| Compound | Case | Functional | Remark | Result |
|---|---|---|---|---|
| α-germanium | H_i diffusion, path: the lowest for long-range travel, charge -1 | DFT-PBEsol | the same calculation in r2SCAN missed its lab check | lowest principal component of the activation elastic dipole tensor, transition state minus the orientation average of the ground state (positive if the crystal expands) -1.0 eV; middle eigenvalue of ΔP = P_saddle − ⟨P_ground state⟩, with ⟨ ⟩ the average over orientations (positive for lattice expansion) 2.0 eV; maximum eigenvalue of the elastic dipole difference P_saddle − ⟨Pgs⟩, with ⟨ ⟩ the average over orientations (positive = expansive) 2.0 eV |
| gas-phase negative ion formation via e⁻ + SiH2(SH) → SiH(SH)⁻ + H | - | PBE0-D3(BJ)//ωB97X-D3(BJ) | not checked against measurements | Eth (thermochemical, 0 K) 1.42 eV |
| Rh(211): Si2* → 2 Si* | - | harmonic transition-state theory on r²SCAN+rVV10//rev-vdW-DF2 | the same calculation in rev-vdW-DF2 missed its lab check on barriers; an adsorbate's atoms are at most weakly bonded to each other; the barrier may be too low, as DFT didn't follow the whole path; the slab's lower magnetic state isn't used | log10 kf(200 °C) in s⁻¹ 5.9; log10 kf(300 °C) in s⁻¹ 7.1; log10 kf(400 °C) in s⁻¹ 8.0 |
| amorphous In-Ga-Zn oxide (In:Ga:Zn = 3:2:1) | O atom (bonded to 1 In, 1 Ga and 1 Zn at 1.82 to 2.07 Å), defect-free, quenched sample 2 | HSE06 on r²SCAN geometries | such values missed their lab check; a learned potential made the glass | C_Q(¹⁷O) 3.94 MHz |
| non-crystalline In–Ga–Zn oxide with [In]:[Ga]:[Zn] = 5:1:3 | O atom (bonded to 3 In; 1.78 Å from the defect) at interstitial H (charge -1; as a hydroxyl; nearest metals Zn at 2.3 Å, Zn at 2.6 Å, Zn at 2.6 Å, In at 2.7 Å and Ga at 3.0 Å) | HSE06 on r²SCAN geometries | such values missed their lab check; a learned potential made the glass; it may ionize in a larger cell; metals trap two of the electrons, and in HSE06 such forms are almost never as stable as charge +1; the sign means little, as η is near 1 | C_Q(¹⁷O) 4.03 MHz |
| second transition state in the aqueous cleavage of the Si-H bond of Si(OSiH3)3-H (a cluster model of silicon's native oxide) by OH⁻ | 3 further explicit waters, etchant at 1 mol/L, associative path; at this point: Si-H breaks | B3LYP-D4/C-PCM | - | Si–H(leaving group) distance 2.159 Å; imaginary frequency magnitude 328 cm^-1 |
| Zn_Rh defect 0.2 Å beneath the Al/Rh-terminated (110) surface of RhAl | - | r²SCAN+rVV10 on rescaled rev-vdW-DF2 geometries | the same calculation in rev-vdW-DF2 missed its lab check on pure metals | formation energy of substitutional Zn on the Rh site (referenced to the elemental solids) 1.14 eV; segregation energy ΔE_seg referenced to a like site 4.3 Å beneath the surface (negative values favour this site) -1.57 eV |
| reaction SiCl3CH3* → SiCl2CH3* + Cl* on Ru/Si-terminated CsCl-type RuSi(110) | - | RPBE//rev-vdW-DF2 | DFT didn't follow the whole path; the reactant is unbound in this method, so this means little | transition-state energy relative to the adsorbed reactant 0.93 eV |
| gas-phase reaction SnCl4(NH2Me) → SnCl4 + MeNH2 | - | PBE0-D3(BJ) | - | initial-state Sn-N bond length for the ligand that is lost 2.327 Å; summed Wiberg-Mayer bond order to the departing ligand 0.36; relaxed force constant of the breaking bond 79 N/m; Bader charge of the leaving ligand in the reactant 0.15 e; bond snapping energy (electronic, unrelaxed fragments) 136 kJ/mol |
| slab model of the antipolar orthorhombic Pbca Hf0.5Zr0.5O2 (201) surface (free-standing, 5 cation layers) | bare slab with cations ordered in alternating Hf and Zr planes, Miller indices for a 10.0 × 5.2 × 5.1 Å cell | PBEsol on r²SCAN+rVV10 geometries | not checked against measurements | polymorph energy of the bulk from which the slab was cut, measured from the monoclinic (P21/c) bulk 40.9 meV per cation |
| loss of one H atom from adsorbed CH3CH2CHC to the surface, forming CH3CHCHC* and H*, on Si-terminated TiSi2 (C54) (111) | - | rev-vdW-DF2 | not checked against measurements | surface reaction energy ΔE, each adsorbate in its own cell 0.27 eV |
| gaseous ZnEt(OMe)⁻ | doublet, anion of: ethyl(methoxo)zinc | ωB97X-D3(BJ) | the ion is at best metastable | net atomic charge of zinc in the Hirshfeld scheme 0.00 e; Hirshfeld partial charge on the ethyl (Et) ligand -0.43 e; sum of Hirshfeld atomic charges over the OCH3 ligand -0.57 e; Zn Hirshfeld spin population 0.73; spin population (Hirshfeld) of the ethyl fragment 0.15; Hirshfeld spin population on the methoxo ligand 0.12 |